Simulation summary

bare RuAl (110) substrate, surface Ru atom (bonded to 6 Al and 4 Ru, and to O and C of the adsorbate; 0.1 Å above the adsorbate-free surface's top heavy atom) beside reacted Co(CO)3(NO) (split into C2CoNO3 (on Al and Ru) and CO (on Ru)), coverage 1.00 per nm² / r²SCAN+rVV10 (remark: other products may be lower) / shortest Ru–Al bond length 2.55 angstrom / distance from Ru to its farthest bonded Al neighbor 2.64 angstrom / shortest Ru-Ru bond distance 2.90 angstrom / largest bonded Ru–Ru distance 3.05 angstrom / distance from surface Ru to the bonded O atom of the adsorbate 2.30 angstrom / distance from surface Ru to the bonded C atom of the adsorbate 2.44 angstrom